First-principles data

We ran PW6B95-D3(BJ)//ωB97X-D3(BJ) on gaseous Rh(CH3S)F5 (remark: spin-contaminated; a ground state's spin is unsure; a species has a lower, rearranged form) and found that its energy of the quartet relative to the doublet is 0.9 kJ/mol.